r2SCAN+U gives EuMnO3 [Pnma] a Pugh's ductility index (B/G) of 2.25, a speed of longitudinal sound waves of 6.15 km/s, a shear-wave speed c<sub>s</sub> of 3.25 km/s, a mean sound speed of 3.63 km/s, a Debye temperature θ<sub>D</sub> of 480 K and a lower limit of lattice thermal conductivity of 1.4 W/m·K.
r²SCAN gives hexagonal GeS<sub>2</sub>Ta [P6<sub>3</sub>/mmc, No. 194] an interband contribution to ε<sub>2</sub> at 3 eV of 9.3 and an interband contribution to ε<sub>2</sub> at 5 eV of 12.
r²SCAN predicts that monoclinic Na<sub>6</sub>S<sub>7</sub>Sn<sub>2</sub> [C2/c, No. 15] has an E<sub>form</sub> of -1.09 eV atom⁻¹.
r2SCAN+U predicts that orthorhombic vanadium(III) metaphosphate [P2<sub>1</sub>2<sub>1</sub>2<sub>1</sub>, No. 19] has a closest P–O contact distance of 1.48 Å and a closest V–O contact distance of 1.98 Å.
r2SCAN shifted to the HSE06 gap predicts that tetragonal BeHgS<sub>2</sub> [I-42d, No. 122] has an index of refraction at 589 nm for light polarized perpendicular to the c-axis of 2.78 and a refractive index n<sub>c</sub> at 589 nm of 2.60.
r2SCAN shifted to the HSE06 gap predicts that tetragonal lead dioxide [I4<sub>1</sub>/amd, No. 141] has a calculated absorption threshold measured from the band-gap energy of 0.93 eV, a lowest photon energy with direct absorption coefficient α<sub>dir</sub> ≥ 10 μm⁻¹ of 2.09 eV, a coefficient of direct absorption for 589 nm light of 10 per μm and an ideal solar cell efficiency η (thickness L = 0.5 μm, direct absorption) of 8.7 %.
HSE gives rhombohedral Cl<sub>6</sub>InLi<sub>2</sub>Rb [R-3, No. 148] a calculated band gap E<sub>g</sub> of 5.42 eV.
r2SCAN+rVV10 gives rhombohedral Br<sub>6</sub>Cs<sub>2</sub>ErLi [R-3m, No. 166] an electron band mass of 1.90 m_e.
r²SCAN gives tetragonal Cu<sub>4</sub>Ga<sub>2</sub>MnSc [P4/mmm, No. 123] a spectral position of the reflectivity minimum of 440 nm and a minimum reflectance of the dip of 41 %.
r²SCAN gives orthorhombic Ce<sub>2</sub>CrN<sub>3</sub> [Immm, No. 71] a N 2p PDOS per atom integrated over occupied states of 3.9 and a barycentre of the filled part of the N 2p band referenced to the Fermi energy of -3.34 eV.
r²SCAN gives hexagonal Ge<sub>6</sub>Mn<sub>6</sub>Sc [P6/mmm, No. 191] a Sc 3d PDOS per atom integrated over occupied states of 2.0, a barycentre of the filled part of the Sc 3d band referenced to the Fermi energy of -2.21 eV, a Mn 3d PDOS per atom integrated over occupied states of 5.9, a barycentre of the filled part of the Mn 3d band referenced to the Fermi energy of -2.10 eV, a Ge 4s PDOS per atom integrated over occupied states of 1.4 and a barycentre of the filled part of the Ge 4s band referenced to the Fermi energy of -9.00 eV.
r²SCAN predicts that tetragonal In<sub>5</sub>Mg<sub>2</sub> [P4/mbm, No. 127] has a DOS(E<sub>F</sub>) of 0.41 per eV per atom.
r²SCAN predicts that Sr6Os2ON6 [R-3] has an average partial charge on strontium by Bader partitioning of 1.47 e, an average partial charge on osmium by Bader partitioning of 0.86 e, an average partial charge on oxygen by Bader partitioning of -1.50 e and an average partial charge on nitrogen by Bader partitioning of -1.47 e.
r²SCAN gives orthorhombic Pt<sub>2</sub>ScZn [Pmmn, No. 59] an interband contribution to ε<sub>2</sub> at 0.5 eV of 33, an interband contribution to ε<sub>2</sub> at 0.75 eV of 31, an interband contribution to ε<sub>2</sub> at 1 eV of 28, an interband contribution to ε<sub>2</sub> at 1.25 eV of 23, an interband contribution to ε<sub>2</sub> at 1.5 eV of 26 and an interband contribution to ε<sub>2</sub> at 2 eV of 17.
r²SCAN predicts that monoclinic Pd<sub>5</sub>Si [C2/m, No. 12] has an atomic volume of 14.6 A^3/atom.
r²SCAN predicts that HfZr2NbN [P4/mmm] has a Hf 5d projected DOS at the Fermi level (states/eV per Hf atom) of 0.44, a Zr 4d projected DOS at the Fermi level (states/eV per Zr atom) of 0.48, a Nb 4d projected DOS at the Fermi level (states/eV per Nb atom) of 0.91 and a N 2p projected DOS at the Fermi level (states/eV per N atom) of 0.029.
r²SCAN gives cubic Ba<sub>4</sub>MgO<sub>12</sub>Sb<sub>3</sub> [Im-3m, No. 229] (remark: metallic, and in good metals electrons carry most of the heat) a Pugh's ductility index (B/G) of 1.54, a speed of longitudinal sound waves of 6.17 km/s, a shear-wave speed c<sub>s</sub> of 3.64 km/s, a mean sound speed of 4.03 km/s, a Debye temperature θ<sub>D</sub> of 497 K and a lower limit of lattice thermal conductivity of 1.3 W/m·K.
r2SCAN+rVV10 gives Ag2TeSe2 [C2/m] an Ag 4d projected DOS at the Fermi level (states/eV per Ag atom) of 0.036, a Te 5s projected DOS at the Fermi level (states/eV per Te atom) of 0.007, a Te 5p projected DOS at the Fermi level (states/eV per Te atom) of 0.45 and a Se 4p projected DOS at the Fermi level (states/eV per Se atom) of 0.15.
r2SCAN+U predicts that orthorhombic Bi<sub>2</sub>NiO<sub>6</sub> [Pnnm, No. 58] has an abs(C<sub>Q</sub>) for Ni of 7.98 MHz and a highest nuclear quadrupole resonance frequency of nickel of 4.16 MHz.
HSE gives monoclinic K<sub>3</sub>S<sub>6</sub>ScTb<sub>2</sub> [C2/m, No. 12] (remark: 4f levels left out) a calculated band gap E<sub>g</sub> of 3.05 eV.
r²SCAN predicts that rhombohedral O<sub>9</sub>Os<sub>2</sub>Sr<sub>3</sub> [R-3m, No. 166] has a plasma frequency ω<sub>p</sub> of 1.70 eV, a Fermi velocity v<sub>F</sub> (rms) of 1.77 ×10⁵ m/s, a λ × ρ<sub>0</sub> of 33.9 ×10⁻¹⁶ Ω m², a minimum plasma frequency of 0.41 eV, a largest principal value of ω<sub>p</sub> of 2.06 eV and a ρλ product along the best axis of 23.1 ×10⁻¹⁶ Ω m².
r²SCAN gives monoclinic Ag<sub>4</sub>Ca<sub>2</sub>Sr<sub>3</sub> [C2/m, No. 12] a reflectivity for light of wavelength 450 nm of 64 %, a reflectivity for light of wavelength 550 nm of 66 %, a reflectivity for light of wavelength 633 nm of 69 % and a reflectivity for light of wavelength 650 nm of 70 %.
r2SCAN+U predicts that monoclinic CNa<sub>3</sub>NiO<sub>7</sub>Si [P2<sub>1</sub>/m, No. 11] has an avg. spin mag. moment per Ni (own + induced) of 1 Bohr magnetons.
r²SCAN predicts that orthorhombic MoPtRh<sub>2</sub> [Ama2, No. 40] has a second-order elastic constant C<sub>11</sub> of 485 GPa, a second-order elastic constant C<sub>12</sub> of 208 GPa, a second-order elastic constant C<sub>13</sub> of 213 GPa, a second-order elastic constant C<sub>22</sub> of 465 GPa, a second-order elastic constant C<sub>23</sub> of 193 GPa and a second-order elastic constant C<sub>33</sub> of 460 GPa.